First-principles data

| compound | symmetry | functional | enthalpy of mixing ΔH_mix from the R3m end members Ga2Al3P2Sb3 and Ga2In3P2Sb3 [meV per atom] |
|---|---|---|---|
| Ga4Al5InP4Sb6 | Cm | DFT-PBEsol | 5.928 |